Calculated properties

At the GGA-PBEsol level, Hf2TaC3 (space group P-3m1) shows a resistivity ρ at 300 K of 17.7 μΩ cm.

According to PET-OMAD-S (machine-learned potential), wurtzite boron nitride (pressure: 4 GPa) has an elastic stiffness c44 of 317.2 GPa, a Hill-averaged Poisson ratio of 0.140, a longitudinal wave speed c_L in a polycrystal of 15.69 km/s, a polycrystalline shear wave velocity of 10.15 km/s and a Θ_D (elastic) of 1845 K. Experimentally, BN (cubic, F-43m) at ambient pressure has a Poisson's ratio of 0.15. Experimentally, BN (w-BN (wurtzite), P63mc) at ambient pressure has a Debye temperature of 1460 K. Experimentally, BN (wurtzite, P63mc) at ambient pressure has a longitudinal speed of sound of 16000 m/s (orientational average, inelastic X-ray scattering) and a transverse speed of sound of 11450 m/s (orientational average, inelastic X-ray scattering).